DFT results

We ran r2SCAN, from the optical spectrum on LuNiGa4 [Cmcm] and found that its free-carrier plasma frequency ωp is 4.92 eV.